Computed values

According to r²SCAN, of the electrons alone, at long wavelengths, Na4YSb3Se8 in R-3m, rhombohedral has a refractive index anisotropy (Δn) of 0.856 and an index of refraction (n) of 2.979.